Relaxed structures from a DFT study of an O vacancy near the interface of Hf0.5Zr0.5O2/SiO2 on Si(001)

They can include metastable forms and reference structures, such as a clean host or a free molecule. Learned potentials proposed many of the starting structures, and made any amorphous part.

A periodic cell (H8Hf34O259Si244Zr32, charge +1, net moment 1 μB), relaxed in HSE06:
577
Lattice="10.8885 10.8885 0 -10.8885 10.8885 0 1.0861 -0.355 38.0228" pbc="T T T"
O 2.853 13.615 0.15
O -2.567 8.112 0.212
O -8.035 13.615 0.153
O -2.566 19.002 0.209
Si -1.424 9.264 0.278
Si -6.857 14.736 0.298
Si 4.031 14.736 0.294
Si -1.423 20.153 0.273
Si 1.598 1.725 0.425
Si 2.01 7.056 0.39
Si -6.783 9.39 0.435
Si 4.106 9.393 0.437
Si 1.597 12.614 0.422
Si 2.009 17.941 0.386
Si -3.681 6.97 0.507
Si -3.68 17.859 0.504
Si -1.712 3.572 0.626
Si -3.38 12.685 0.591
Si 7.506 12.684 0.59
Si -1.711 14.462 0.625
Si 0.244 8.147 1.558
Si -8.06 10.942 1.63
Si 2.827 10.944 1.631
Si 0.244 19.035 1.555
Si 3.027 5.459 1.728
Si 5.635 8.192 1.75
Si -2.408 10.903 1.726
Si 8.481 10.902 1.723
Si -5.218 13.668 1.669
Si 5.669 13.668 1.668
Si 3.026 16.347 1.725
Si -2.577 5.385 1.812
Si -5.254 8.191 1.752
Si -2.577 16.274 1.81
Si 0.102 2.76 1.857
Si 0.102 13.649 1.857
Si -1.104 6.795 3.006
Si -9.364 9.536 3.004
Si 1.525 9.537 3.007
Si -6.621 12.269 2.986
Si 4.266 12.27 2.987
Si -1.104 17.684 3.003
Si 1.555 4.159 3.072
Si -6.55 6.802 3.132
Si 4.34 6.803 3.131
Si -3.86 9.571 3.054
Si 7.03 9.571 3.052
Si 1.555 15.047 3.073
Si -1.108 1.294 3.196
Si -3.969 4.11 3.164
Si -1.107 12.184 3.198
Si -3.968 14.999 3.163
Si -2.545 2.709 4.439
Si 0.209 5.489 4.445
Si -7.982 8.193 4.388
Si -2.489 8.166 4.376
Si 2.908 8.193 4.389
Si -5.264 10.918 4.388
Si 5.625 10.917 4.388
Si -7.966 13.63 4.381
Si -2.546 13.6 4.44
Si 2.922 13.631 4.383
Si 0.208 16.379 4.445
Si -2.489 19.055 4.374
Si -5.251 5.469 4.541
Si 5.638 5.47 4.54
Si -10.638 10.838 4.499
Si 0.251 10.839 4.501
Si -1.164 4.094 5.774
Si 4.244 4.086 5.803
Si -3.839 6.84 5.806
Si 1.562 6.848 5.781
Si 7.05 6.84 5.806
Si -6.613 9.549 5.763
Si -1.16 9.501 5.798
Si 4.279 9.547 5.763
Si -9.291 12.264 5.788
Si -3.917 12.258 5.781
Si 1.599 12.265 5.791
Si 6.974 12.255 5.781
Si -1.165 14.986 5.776
Si 4.243 14.974 5.806
Si 1.559 17.739 5.782
Si -1.161 20.389 5.796
Si 0.204 2.731 7.132
Si 2.902 5.476 7.136
Si -5.237 8.197 7.136
Si 5.653 8.195 7.138
Si -2.536 10.893 7.112
Si 8.354 10.889 7.114
Si -5.264 13.624 7.141
Si 0.203 13.622 7.132
Si 5.628 13.621 7.14
Si 2.899 16.366 7.136
Si -2.504 5.452 7.164
Si 0.199 8.162 7.165
Si -7.947 10.912 7.161
Si 2.944 10.91 7.162
Si -2.506 16.344 7.167
Si 0.196 19.053 7.167
Si -1.183 1.366 8.473
Si -3.9 4.088 8.495
Si 1.551 4.12 8.487
Si -6.608 6.819 8.487
Si -1.155 6.812 8.536
Si 4.285 6.815 8.489
Si -9.332 9.54 8.498
Si 1.561 9.534 8.497
Si -3.876 9.558 8.498
Si 7.017 9.552 8.502
Si -6.592 12.278 8.526
Si -1.185 12.258 8.473
Si 4.304 12.273 8.525
Si -3.902 14.978 8.497
Si 1.547 15.012 8.489
Si -1.157 17.705 8.539
Si 2.932 2.791 9.845
Si 0.157 10.875 9.823
Si 11.043 10.878 9.834
Si 8.337 13.6 9.85
Si 2.938 13.68 9.834
Si 0.201 5.446 9.882
Si -5.256 5.454 9.852
Si 5.634 5.453 9.862
Si -7.953 8.191 9.854
Si -2.535 8.189 9.868
Si 2.941 8.185 9.856
Si 8.355 8.188 9.883
Si -5.21 10.925 9.866
Si 5.684 10.916 9.87
Si -2.554 13.604 9.852
Si 0.196 16.338 9.885
Si 1.534 1.393 11.088
Si 1.546 12.274 11.069
Si -1.213 4.088 11.188
Si -3.922 6.834 11.202
Si 1.573 6.826 11.215
Si 6.975 6.823 11.218
Si 4.344 9.536 11.196
Si -6.557 9.553 11.189
Si -1.218 14.98 11.194
Si 1.568 17.722 11.213
Si 4.299 4.115 11.272
Si -1.197 9.548 11.257
Si 9.692 9.553 11.273
Si -3.878 12.258 11.284
Si 7.017 12.252 11.283
Si 4.298 15.006 11.262
Si -7.943 10.986 12.408
Si 2.952 10.976 12.393
Si 0.156 13.547 12.429
Si 0.143 2.665 12.458
Si -2.564 5.479 12.539
Si 2.949 5.525 12.611
Si -5.231 8.2 12.613
Si 0.203 8.18 12.567
Si 5.67 8.185 12.633
Si 5.659 13.625 12.64
Si -2.564 16.36 12.571
Si 2.945 16.418 12.598
Si 0.205 19.073 12.581
Si -2.573 10.859 12.69
Si 8.318 10.867 12.71
Si -5.227 13.631 12.657
Si 1.51 4.059 13.719
Si 1.653 9.605 13.735
Si 1.513 14.941 13.697
Si -9.247 9.623 13.754
Si -1.186 6.824 13.907
Si -6.628 12.22 13.928
Si -1.122 12.217 13.925
Si 4.267 12.207 13.912
Si -1.173 17.712 13.928
Si -6.664 6.955 14.028
Si 9.745 12.237 13.972
Si -3.89 15.023 14.023
Si 6.995 15.038 13.979
Si 4.244 6.926 14.052
Si -3.91 9.491 14.133
Si 6.991 9.486 14.15
Si 2.604 13.407 15.041
Si 2.606 2.535 15.074
Si 0.016 5.203 15.065
Si 0.545 11.075 15.15
Si 0.027 16.072 15.061
Si 0.54 0.207 15.178
Si -2.216 3.026 15.207
Si -7.625 8.808 15.224
Si 3.27 8.785 15.206
Si -5.803 10.422 15.224
Si 5.084 10.412 15.221
Si -2.183 13.865 15.187
Si -5.058 5.785 15.257
Si 5.848 5.777 15.323
Si -2.685 7.849 15.433
Si 8.231 7.856 15.467
O 1.549 1.413 15.611
O 1.546 12.287 15.577
O -1.08 4.119 15.692
O -1.067 14.979 15.669
O -3.86 6.77 15.776
O 7.054 6.776 15.779
H 0.812 16.697 16.148
H 0.79 5.842 16.152
O 3.032 3.335 16.426
O 3.019 14.196 16.398
O -2.748 13.105 16.521
O 0.321 10.271 16.566
H -5.514 10.844 16.625
H 5.356 10.843 16.622
O 8.039 13.247 16.561
O 5.061 16.238 16.629
O 0.313 21.172 16.589
O 5.128 5.407 16.739
O -8.385 8.708 16.709
O 2.494 8.666 16.68
O -1.987 8.124 16.907
O -1.981 19.009 16.954
Si 1.295 9.381 17.525
Si 1.289 20.291 17.555
Si 2.525 14.265 17.93
O -4.47 14.405 17.946
Si 2.565 3.412 17.967
O -0.883 5.967 18.015
Si -3.058 13.62 18.019
O 1.007 14.859 18.045
O -0.86 16.841 18.002
O 1.039 4.014 18.081
Si 5.292 4.655 18.146
Si 7.797 13.726 18.079
O 6.456 14.632 18.13
Si 5.189 15.639 18.101
Si -1.116 7.565 18.158
O 0.331 8.274 18.206
Si -1.097 18.431 18.194
O 0.343 19.164 18.226
O -1.717 14.415 18.497
O 2.639 1.944 18.615
O -1.702 3.549 18.576
O 3.792 4.25 18.645
Si -0.402 4.55 18.646
O 2.626 12.802 18.584
O 3.732 15.13 18.605
Si -0.423 15.407 18.628
O -8.943 10.301 18.735
O 1.98 10.26 18.7
O -3.395 12.405 19.004
O 7.406 12.48 19.006
O -5.28 5.849 19.236
O 5.938 5.568 19.321
Si 2.056 11.646 19.534
O -1.907 7.861 19.576
Si -8.834 11.685 19.57
O -1.856 18.676 19.638
O 0.545 12.113 19.92
O 0.562 1.31 19.974
O -4.271 10.123 20.003
O 6.657 10.154 20.03
O -0.151 4.8 20.221
O -0.174 15.624 20.205
Si -3.361 11.452 20.288
Si 7.497 11.529 20.295
O -1.779 11.101 20.492
O 9.094 11.262 20.492
Si -4.693 5.364 20.669
Si -4.501 16.109 20.837
O -7.959 11.517 20.915
O 2.93 11.495 20.882
Si -0.523 1.107 21.122
Si -0.514 11.889 21.089
O -3.051 15.479 21.133
Si -1.765 7.987 21.18
Si -1.656 18.913 21.232
Hf 6.023 8.832 21.328
Hf -4.936 8.868 21.338
O 5.281 15.117 21.414
O -4.576 6.732 21.513
O 6.373 6.699 21.524
O -5.581 15.069 21.494
O -0.496 19.891 21.602
O 3.302 5.787 21.738
O -0.555 8.8 21.726
O -3.804 12.107 21.688
O 7.042 12.205 21.682
O 3.258 16.688 21.722
Zr -1.143 15.364 21.833
O -0.836 2.524 21.947
O -1.782 6.472 21.87
O -0.843 13.285 21.918
Zr -0.855 4.567 21.977
O -6.763 8.282 21.951
O 4.186 8.268 21.968
O -3.065 8.591 22.041
O 7.883 8.594 22.046
O -1.519 17.508 22.09
O 1.6 7.712 22.209
O 2.878 14.062 22.204
Si 3.898 15.292 22.227
O 1.543 18.601 22.228
O 2.888 3.176 22.261
Si 3.929 4.395 22.269
Si 3.063 7.21 22.447
O 0.114 11.117 22.371
O 10.961 11.23 22.421
Si 3.013 18.107 22.442
O -5.511 10.322 22.636
O 5.458 10.284 22.627
Hf -7.709 11.95 22.827
Hf 3.155 11.937 22.791
O 0.596 4.939 23.187
Zr 0.706 9.212 23.192
O 0.419 15.688 23.174
Zr 0.686 20.152 23.176
O -8.313 10.005 23.335
O 2.604 9.985 23.326
Zr -3.289 6.693 23.389
Zr -3.272 17.546 23.352
Hf -4.284 11.764 23.587
Hf 6.599 11.77 23.575
O 4.896 12.83 23.613
O -5.966 12.852 23.649
O 1.595 12.715 23.723
O 1.615 1.84 23.794
O 3.889 4.627 23.925
O -1.922 4.883 23.919
O -4.344 5.046 23.857
O 3.883 15.509 23.879
O -4.386 15.933 23.877
Hf -0.435 12.432 23.977
O -2.457 12.885 24.044
O -2.002 15.781 23.97
Hf -0.425 1.561 24.06
O 3.378 7.225 24.117
O -4.997 7.63 24.097
O 5.917 7.635 24.11
O 8.446 12.873 24.055
O 3.358 18.119 24.105
Zr -6.451 9.23 24.196
Zr 4.47 9.222 24.179
Hf 1.864 14.723 24.207
Hf 1.944 3.821 24.301
O 0.599 18.746 24.73
O 0.61 7.798 24.755
O -0.228 10.635 24.804
O 10.668 10.641 24.826
Zr -0.435 16.933 24.773
O -2.141 18.347 24.829
Zr -0.423 6.001 24.918
O -2.118 7.426 24.851
O -4.618 10.168 24.939
O 6.26 10.189 24.952
Hf 5.061 16.818 25.04
Hf 5.092 5.955 25.059
O -7.143 11.224 25.134
O 3.731 11.227 25.132
Zr -3.338 14.53 25.074
Zr 7.538 14.51 25.079
O 0.146 3.152 25.315
O 0.141 13.954 25.293
O 1.415 16.382 25.482
O 1.436 5.475 25.586
O -4.269 12.575 25.595
O 6.596 12.612 25.56
Zr -6.285 13.09 25.814
Zr 4.553 13.091 25.77
O 2.727 13.912 25.927
O 2.758 3.009 25.988
O -5.257 14.921 25.981
O 5.614 14.929 25.955
Hf 2.208 7.333 26.097
O -7.171 8.785 26.096
O 3.745 8.789 26.098
Hf 2.166 18.218 26.072
O -4.157 6.281 26.374
O 6.743 6.276 26.389
O 3.813 6.054 26.587
O -2.234 9.749 26.596
O 8.646 9.763 26.591
O 3.788 16.945 26.561
O -1.104 5.979 26.732
O -1.062 16.902 26.654
Hf 8.339 7.584 26.842
Zr -4.031 10.644 26.823
Zr 6.844 10.631 26.828
O 1.485 0.798 26.931
Hf -2.574 7.597 26.885
O 1.297 9.126 26.945
Hf 10.552 10.445 26.875
Hf -0.324 10.454 26.856
O 1.491 11.677 26.924
O 1.294 20.024 26.95
O -2.873 3.761 26.964
Zr -7.85 10.482 26.99
Zr 3.049 10.48 26.989
O -2.864 14.643 26.974
O -0.924 1.491 27.097
O -0.922 12.367 27.12
Hf 0.951 13.614 27.208
Hf 0.952 2.735 27.26
O -6.134 11.759 27.411
O 4.741 11.786 27.397
O -4.331 8.802 27.636
O 6.552 8.8 27.631
Zr -4.373 4.936 27.952
Zr -4.352 15.81 27.959
O 1.972 6.911 28.14
O -0.911 7.907 28.137
O 1.916 17.765 28.108
O -0.894 18.822 28.104
O -3.579 12.029 28.245
O 7.299 12.037 28.231
O -0.486 3.929 28.294
O -0.467 14.818 28.26
O 2.271 3.778 28.41
O 2.278 14.645 28.381
Hf -1.98 13.401 28.47
Hf 8.893 13.394 28.465
O -5.939 14.531 28.492
O 4.942 14.551 28.489
Zr 3.396 5.481 28.582
O -2.873 6.197 28.629
Zr 3.371 16.362 28.561
O -2.826 17.065 28.604
Hf -0.896 16.758 28.823
Hf -0.942 5.86 28.894
O -5.668 6.403 28.911
O 5.249 6.393 28.931
O -0.251 10.331 28.936
O 10.633 10.345 28.948
O -8.096 9.715 28.965
O 2.785 9.727 28.968
Zr 0.844 8.513 29.071
Zr 0.846 19.408 29.068
Zr -5.246 12.771 29.284
Zr 5.629 12.781 29.266
O 0.938 1.875 29.431
O 0.927 12.759 29.434
Hf -5.091 8.331 29.476
Hf 5.806 8.331 29.472
O -3.564 14.353 29.484
O 7.324 14.363 29.474
O -5.451 10.464 29.715
O 5.437 10.47 29.696
O -7.124 12.393 29.962
O 3.762 12.399 29.955
O 0.217 6.923 30.209
O 0.208 17.827 30.195
Hf 2.382 2.961 30.299
O -1.611 12.761 30.35
O 9.277 12.77 30.345
Hf 2.369 13.847 30.281
O 2.916 15.977 30.438
O 2.95 5.081 30.461
O -3.489 8.211 30.471
O 7.409 8.214 30.464
Hf -7.243 10.368 30.604
Hf 3.649 10.372 30.599
Zr 0.015 11.375 30.668
Zr 10.909 11.382 30.678
O -1.325 4.68 30.839
O -1.314 15.551 30.818
O -6.445 8.479 30.978
O 4.45 8.485 30.975
O 0.898 9.356 30.977
O 0.906 20.254 30.977
O -5.026 13.407 31.333
O 5.864 13.404 31.323
Zr -2.944 14.143 31.499
Zr 7.934 14.141 31.497
O 1.99 0.863 31.679
O 1.072 3.696 31.727
O 1.99 11.743 31.671
O 1.077 14.575 31.733
Si -3.148 8.415 32.034
Si 7.742 8.416 32.029
Si -0.285 15.39 32.043
Si -0.287 4.507 32.058
O 3.522 14.266 32.139
O 3.513 3.366 32.164
O -3.792 4.947 32.173
Hf 0.299 7.866 32.249
O -3.787 15.838 32.172
Hf 0.299 18.754 32.24
O 2.427 7.213 32.343
O -1.689 7.85 32.28
O 2.426 18.101 32.34
O -1.688 18.745 32.284
O -3.387 9.962 32.403
O 7.499 9.964 32.397
O -0.983 11.013 32.378
O 9.902 11.019 32.378
Zr 2.54 5.185 32.568
Si -6.039 13.487 32.61
Si 4.847 13.49 32.598
Zr 2.537 16.072 32.559
O 0.368 5.816 32.718
O -3.062 12.602 32.713
O 7.823 12.603 32.712
O 0.368 16.704 32.699
O -7.653 9.844 32.768
O 3.239 9.844 32.768
O -4.35 7.607 32.86
O 6.538 7.608 32.852
O 4.766 5.967 33.047
Hf -6.804 7.958 33.048
Hf 4.088 7.961 33.046
Si -2.456 11.147 33.023
Si 8.428 11.147 33.023
O -6.598 11.999 32.97
O 4.285 12.005 32.959
O 4.765 16.855 33.047
Si -8.112 11.368 33.075
Si 2.773 11.367 33.069
O -1.092 3.598 33.165
Si -4.478 5.957 33.197
Si 6.412 5.959 33.194
O -1.094 14.49 33.158
O -5.442 14.205 33.943
O 5.443 14.204 33.934
O 0.312 8.727 34.028
O 0.316 19.612 34.022
O 1.948 0.786 34.388
O 1.947 11.675 34.383
O 2.469 5.237 34.515
O 2.462 16.125 34.506
O -3.671 5.845 34.603
O -2.616 10.969 34.641
O 8.268 10.967 34.639
O -3.672 16.739 34.602
Si -0.879 3.439 34.828
Si -0.88 14.331 34.821
O 3.443 7.646 34.9
O 3.438 18.532 34.9
O 0.644 2.882 35.166
O 0.642 13.771 35.162
O -1.604 7.462 35.339
O -2.075 13.4 35.335
O 8.815 13.395 35.338
O -1.605 18.354 35.336
O 3.502 2.533 35.417
O -1.234 4.91 35.38
O 3.5 13.423 35.411
O -1.233 15.801 35.374
Si 1.976 1.946 35.533
Si 2.473 6.491 35.539
Si -0.118 8.15 35.464
Si 1.973 12.836 35.529
Si -5.763 13.686 35.473
Si 5.123 13.687 35.466
Si 2.468 17.375 35.536
Si -0.118 19.038 35.459
Si -2.378 6.061 35.577
O -4.669 12.47 35.608
O 6.217 12.471 35.602
Si -2.378 16.952 35.573
Si -3.059 12.144 35.657
Si 7.826 12.143 35.657
O 0.965 7.006 35.816
O 0.96 17.891 35.815
O -0.073 9.226 36.704
O -5.444 14.689 36.716
O 5.442 14.688 36.711
O -0.072 20.115 36.699
O 1.888 1.252 36.991
O 2.892 5.921 36.998
O 1.887 12.143 36.987
O 2.89 16.805 36.994
O -3.005 6.001 37.069
O -3.003 16.889 37.066
H -5.054 9.609 37.246
H 5.833 9.612 37.246
O -2.72 11.697 37.157
O 8.161 11.695 37.158
H -0.156 3.635 37.313
H -0.155 14.523 37.311
O -6.785 7.907 37.984
O 4.103 7.911 37.987
